DFT results

When an O vacancy near the interface of amorphous Al2O3 on amorphous InGaZn4O7 (5.0 Å into the amorphous InGaZn4O7 from interface 1, at a site bonded to 1 Ga + 3 Zn) is calculated with HISS (remark: one site in one model; the glass itself may hold the carrier; includes a wider rearrangement of the stack; a lower structure may be missing; the same calculation in HSE06 missed its lab check), the thermodynamic charge-state transition energy (+2/0) measured from the valence band top of amorphous InGaZn4O7 is 2.45 eV.